DFT results

1. Nb3MoMn8 (P1): r²SCAN energy above hull 47 meV/atom
2. Cr(100)/V8N(100) junction: r2SCAN+rVV10 (remark: the work of separation and contact potential missed their lab checks) contact potential -0.78 eV
3. N1 P3 Sr6 (R-3, rhombohedral): r2SCAN + spin-orbit coupling (remark: The undoped crystal's own electrons and holes change the coefficient by 10 μV/K or more up to 10¹⁸ per cm³ at 900 K, and the second set's often at heavier doping and lower temperature too. Those values hang on the gap, and on giving electrons and holes the same relaxation time. r2SCAN usually makes a gap too narrow; The holes are so heavy that they may hop rather than move in bands, which the calculation assumes) undoped Seebeck coefficient (600 K) -934 μV/K
4. ordered Mg0.5Zn0.5Ir (C2/m, monoclinic), Mössbauer hyperfine parameters of 193Ir: r²SCAN quadrupole splitting (Ir) 0.85 mm/s, field gradient Vzz (Ir) 5.52 ×10²¹ V/m², field gradient's asymmetry (Ir) 0.13